Calculated properties

crystal; system; theory; remark; log10 of the rate of crossing the barrier in s⁻¹ (from the gas at 1 Torr, per free site, 400 °C); log10 of the rate of crossing the barrier in s⁻¹ (from the gas at 1 Torr, per free site, 550 °C); log10 of the rate of crossing the barrier in s⁻¹ (from the gas at 1 Torr, per free site, 700 °C); log10 of the rate constant of crossing the barrier in s⁻¹ (from the adsorbed state, 400 °C); log10 of the rate constant of crossing the barrier in s⁻¹ (from the adsorbed state, 550 °C); log10 of the rate constant of crossing the barrier in s⁻¹ (from the adsorbed state, 700 °C)
InAs(110) clean surface; "reaction H2O(g) → OH* + H* (dissociative adsorption; OH goes to the In atom and H to the As atom) at two bonded surface atoms (bare In and bare As), 1.57 nm² surface cell"; transition-state theory on ωB97M-V//r2SCAN+rVV10; r2SCAN+rVV10 missed its lab check on barriers; -3.4; -2.2; -1.4; 1.0; 3.2; 4.7